Compound; Symmetry; System; Theory; Calculated VBM–CBM gap [eV]
ScTaO4 (scandium tantalate); P-4m2, #115; in the YTaO4 lattice; DFT (PBE); 2.62